According to HSE06 ΔSCF on r2SCAN+rVV10 geometries, an O atom (in CO2; bonded to C, and to In of the surface) of reacted CO2 (turned into CHO3 (with OH from the slab, on In and Zn)) on amorphous InGaZnO4 with a surface OH density of 6.9 nm⁻² (0.86 nm⁻² coverage) (remark: not checked against measurements; one small patch, and a learned potential made the glass; the surface is metastable, as it has a lower form; other products may be lower) has a chemical shift ΔE_b of the oxygen 1s binding energy relative to oxygen bonded to carbon in CO2 vapour of -4.36 eV.